crystal, space group, case, method, remark, result, observed
La2PbI2 (lanthanum lead iodide), R-3m, "+1% biaxial strain in (001), no Poisson relaxation", r2SCAN+D3(BJ), -, absorption edge at α = 10 μm⁻¹ 0.826 eV; spectral reflectance at 589 nm 24.63 %; n(589 nm) 2.591; extinction coefficient at 589 nm 0.925; n(193 nm) 1.558; extinction coefficient at 193 nm 1.748, -
Cu2AlBS4, Aem2, -, DFT-r2SCAN, -, absorption edge at α = 10 μm⁻¹ 2.708 eV; spectral reflectance at 589 nm 26.06 %; n(589 nm) 3.084; extinction coefficient at 589 nm 0.057; n(193 nm) 2.846; extinction coefficient at 193 nm 1.322, -
Cu2AlGaSe4 (copper aluminum gallium selenide), I-4, -, HLE17, -, absorption edge at α = 10 μm⁻¹ 2.308 eV; spectral reflectance at 589 nm 25.16 %; n(589 nm) 2.995; extinction coefficient at 589 nm 0.215; n(193 nm) 2.596; extinction coefficient at 193 nm 1.433, -
Mg2C3 (magnesium carbide), Pnnm, pressure: 12 GPa, DFT-r2SCAN, -, absorption edge at α = 10 μm⁻¹ 3.386 eV; spectral reflectance at 589 nm 20.66 %; n(589 nm) 2.667; extinction coefficient at 589 nm 0.000; n(193 nm) 1.021; extinction coefficient at 193 nm 1.012, -
Tl2ZnF4, I4/mmm, -1% biaxial strain in the (001) plane, DFT-r2SCAN, -, absorption edge at α = 10 μm⁻¹ 4.218 eV; spectral reflectance at 589 nm 10.33 %; n(589 nm) 1.947; extinction coefficient at 589 nm 0.000; n(193 nm) 1.855; extinction coefficient at 193 nm 0.785, -
MgCdZnSe3 (magnesium cadmium zinc selenide), P6_3mc, pressure: 3 GPa, SCAN0, -, absorption edge at α = 10 μm⁻¹ 4.451 eV; spectral reflectance at 589 nm 15.15 %; n(589 nm) 2.274; extinction coefficient at 589 nm 0.000; n(193 nm) 2.903; extinction coefficient at 193 nm 1.186, -
CaZnCdSeO6, R3, -, B3PW91, "doubtful: the cells may differ in a second way, such as a distortion that only some of them made, so their differences needn't come from the stated change", absorption edge at α = 10 μm⁻¹ 4.954 eV, -
CsKGe2As2, P3m1, -, LAK, -, absorption edge at α = 10 μm⁻¹ 1.839 eV; spectral reflectance at 589 nm 33.33 %; n(589 nm) 3.534; extinction coefficient at 589 nm 0.804; n(193 nm) 1.218; extinction coefficient at 193 nm 1.955, -
Cs2Ba2PAs, P4mm, -, DFT-HSE06, -, absorption edge at α = 10 μm⁻¹ 2.495 eV; spectral reflectance at 589 nm 26.84 %; n(589 nm) 3.147; extinction coefficient at 589 nm 0.088; n(193 nm) 1.164; extinction coefficient at 193 nm 1.182, -
CuScS2, P-4m2, on the lattice of CuInS2, DFT-r2SCAN, -, absorption edge at α = 10 μm⁻¹ 2.206 eV; spectral reflectance at 589 nm 34.17 %; n(589 nm) 3.800; extinction coefficient at 589 nm 0.221; n(193 nm) 1.715; extinction coefficient at 193 nm 1.449, -
GeCl3, R-3, pressure: 4 GPa, HSE06+D3, -, absorption edge at α = 10 μm⁻¹ 5.071 eV; spectral reflectance at 589 nm 9.336 %; n(589 nm) 1.880; extinction coefficient at 589 nm 0.000; n(193 nm) 2.421; extinction coefficient at 193 nm 0.200, -
Al3AsS3, Cm, -, DFT-r2SCAN, -, absorption edge at α = 10 μm⁻¹ 3.959 eV; spectral reflectance at 589 nm 18.43 %; n(589 nm) 2.505; extinction coefficient at 589 nm 0.006; n(193 nm) 2.344; extinction coefficient at 193 nm 2.215, -
YInCl6, C2/c, -, HSE06+D3(BJ), -, absorption edge at α = 10 μm⁻¹ 5.534 eV; spectral reflectance at 589 nm 8.101 %; n(589 nm) 1.796; extinction coefficient at 589 nm 0.000; n(193 nm) 2.296; extinction coefficient at 193 nm 0.305, -
K4NaLiB2P4, Cm, pressure: 3 GPa, r2SCANh, -, absorption edge at α = 10 μm⁻¹ 3.109 eV; spectral reflectance at 589 nm 17.74 %; n(589 nm) 2.455; extinction coefficient at 589 nm 0.000; n(193 nm) 1.963; extinction coefficient at 193 nm 1.161, -
CaWO4, I41/a, -, DFT-HSE06, -, absorption edge at α = 10 μm⁻¹ 6.005 eV; spectral reflectance at 589 nm 11.26 %; n(589 nm) 2.010; extinction coefficient at 589 nm 0.000; n(193 nm) 2.966; extinction coefficient at 193 nm 1.000, "refractive index = 1.92 (scheelite, at 589 nm, mean index)"
BaPb2Te3, P-3m1, +0.5% biaxial strain in the (0001) plane, DFT (LDA), -, absorption edge at α = 10 μm⁻¹ 1.752 eV; spectral reflectance at 589 nm 53.55 %; n(589 nm) 5.838; extinction coefficient at 589 nm 1.875; n(193 nm) 1.393; extinction coefficient at 193 nm 1.244, -
PbZn7S7Se, P3m1, -, DFT-r2SCAN, -, absorption edge at α = 10 μm⁻¹ 2.677 eV; spectral reflectance at 589 nm 22.54 %; n(589 nm) 2.806; extinction coefficient at 589 nm 0.068; n(193 nm) 2.595; extinction coefficient at 193 nm 2.012, -
Y2Sc2InN5, C2, -, DFT-HSE06, -, absorption edge at α = 10 μm⁻¹ 2.812 eV; spectral reflectance at 589 nm 25.14 %; n(589 nm) 3.011; extinction coefficient at 589 nm 0.004; n(193 nm) 2.546; extinction coefficient at 193 nm 1.420, -
gamma-Si3N4, Fd-3m, "+3% biaxial strain in the (111) plane, other dimensions held", DD-RSH-CAM, -, absorption edge at α = 10 μm⁻¹ 7.237 eV; spectral reflectance at 589 nm 13.35 %; n(589 nm) 2.151; extinction coefficient at 589 nm 0.000; n(193 nm) 2.545; extinction coefficient at 193 nm 0.035, unstrained Si3N4 (amorphous): refractive index = 2 (transparent range)
Li4CdN2, C2/m, +1.2% biaxial strain in the (0001) plane, MN15-L, -, absorption edge at α = 10 μm⁻¹ 2.173 eV; spectral reflectance at 589 nm 29.34 %; n(589 nm) 3.314; n(193 nm) 1.369; extinction coefficient at 193 nm 1.128, -
chalcopyrite AgInSe2, I-42d, +0.8% uniaxial strain along [001], evGW0@r2SCAN, -, absorption edge at α = 10 μm⁻¹ 2.126 eV; spectral reflectance at 589 nm 25.23 %; n(589 nm) 2.938; extinction coefficient at 589 nm 0.457; n(193 nm) 2.430; extinction coefficient at 193 nm 1.619, "unstrained AgInSe2 (chalcopyrite, I-42d): refractive index = 2.62 (at 10600 nm)"
CsKCu2C4 (cesium potassium copper carbide), P4/mmm, cell parameters taken from KRbCu2C4, DFT-PBEsol, -, absorption edge at α = 10 μm⁻¹ 2.179 eV; spectral reflectance at 589 nm 18.91 %; n(589 nm) 2.462; extinction coefficient at 589 nm 0.398; n(193 nm) 1.690; extinction coefficient at 193 nm 0.399, -
PbMgSe2 (lead magnesium selenide), Pmc2_1, cell parameters taken from PbCdSe2, SCAN0, -, absorption edge at α = 10 μm⁻¹ 3.894 eV; spectral reflectance at 589 nm 17.16 %; n(589 nm) 2.414; extinction coefficient at 589 nm 0.000; n(193 nm) 1.680; extinction coefficient at 193 nm 1.823, -
NaAlW2O8 (sodium aluminum tungsten oxide), P-3m1, -, DFT-HSE06, -, absorption edge at α = 10 μm⁻¹ 6.452 eV; spectral reflectance at 589 nm 8.246 %; n(589 nm) 1.806; extinction coefficient at 589 nm 0.000; n(193 nm) 2.715; extinction coefficient at 193 nm 0.096, "NaAlW2O8 (orthorhombic): refractive index = 1.658 (at 589 nm, least principal value)"